Calculated properties

When a H_i[0] center in MnNi6Zn (P-6m2) (cell size N_atoms = 24) is calculated with HSE12s, the density of states within about 0.4 eV of the Fermi level is 0.238 states/eV per atom, the spin polarisation near the Fermi level is -13.86 %, the net spin moment of the cell is 29.52 μB and the largest spin moment on one atom is 4.208 μB.
When an As_S center in Ga4TeSe2S (P3m1) (1/4 substitution) is calculated with PET-OMat-S (machine-learned potential) (remark: doubtful: it includes the strain energy of another functional's geometry), the substitution energy is 1.12 eV.
When TiIn2 (Cmmm) is calculated with HSEsol+SOC, the density of states within about 0.2 eV of the Fermi level is 0.367 states/eV per atom.
We ran r2SCAN+SOC on Ta8Ag (I4/mmm) and found that its density of states within about 0.2 eV of the Fermi level is 0.828 states/eV per atom.